Calculated properties

PBE0-D3(BJ) predicts that the gas-phase reaction BHF2 → BHF + F has a B-F distance to the leaving ligand in the reactant of 1.313 Å, a total Wiberg-Mayer bond order to the leaving ligand of 1.01, a relaxed force constant of the bond that breaks of 703 N/m, a Bader charge on the leaving ligand in the reactant of -0.83 e and an electronic dissociation energy to unrelaxed fragments of 716 kJ/mol.